First-principles data

formula, space group, system, theory, remark, density of states within about 0.2 eV of the Fermi energy [states/eV per atom]
(100)-oriented Tc2P3 surface, "C2/m, No. 12", slab thickness = 5.1 Å, vdW-DF2, -, 0.578
(10-10)-oriented Pd6Ca2Sb3 surface, "P-62m, No. 189", slab thickness = 19.7 Å, HSE06, doubtful, 0.259